DFT results

With r²SCAN, we obtain for Pt2Yb [Fd-3m] an interband ε_2 at 0.5 eV of 97, an interband ε_2 at 0.75 eV of 57, an interband ε_2 at 1 eV of 35, an interband ε_2 at 1.25 eV of 20, an interband ε_2 at 1.5 eV of 24 and an interband ε_2 at 2 eV of 16.